With r2SCAN, we obtain for FeNaK2O3 (P-1, #2) a modulus of elasticity in shear of 19 GPa and a modulus of elasticity of 50 GPa.
Calculations on YEu (R3m, #160) with r2SCAN yield a modulus of elasticity in shear of 18 GPa and a modulus of elasticity of 43 GPa.
With r2SCAN, we obtain for Na2CaP2O7 (P-1) a modulus of elasticity in shear of 28 GPa and a modulus of elasticity of 70 GPa.
Calculations on YSiI (P-3m1, #164) with r2SCAN+rVV10 yield a modulus of elasticity in shear of 16 GPa and a modulus of elasticity of 41 GPa.
Calculations on AlMn8La18Sb36 (C2, #5) with r2SCAN yield a modulus of elasticity in shear of 28 GPa and a modulus of elasticity of 72 GPa.
With r2SCAN, we obtain for CuRuO4 (I41md) a modulus of elasticity in shear of 72 GPa and a modulus of elasticity of 194 GPa.
With r2SCAN, we obtain for InPt2Y (P6_3/mmc, #194) a modulus of elasticity in shear of 41 GPa and a modulus of elasticity of 111 GPa.
Calculations on Cu3ZnMn2Ge2Se8 (P-4) with r2SCAN yield a modulus of elasticity in shear of 21 GPa and a modulus of elasticity of 57 GPa.
Calculations on GaLi5Ge2O8 (Pc, #7) with r2SCAN yield a modulus of elasticity in shear of 46 GPa and a modulus of elasticity of 117 GPa.
Calculations on Pd4Se (P-42_1c, #114) with r2SCAN+rVV10 yield a modulus of elasticity in shear of 42 GPa and a modulus of elasticity of 115 GPa.
Calculations on In3PTe3 (Cm) with r2SCAN yield a modulus of elasticity in shear of 18 GPa and a modulus of elasticity of 46 GPa.
With r2SCAN+rVV10, we obtain for Ag2CdSiTeSe3 (Cm) a modulus of elasticity in shear of 13 GPa and a modulus of elasticity of 37 GPa.